Calculated properties

SrZr0.5Sn0.5O3/YSc0.5In0.5O3 on SrZr0.5Sn0.5O3(001)
functional: a dielectric-dependent hybrid+SOC
remark: this method failed a lab check: barrier for electrons
conduction band offset Ec(YSc0.5In0.5O3) − Ec(SrZr0.5Sn0.5O3): 0.065 eV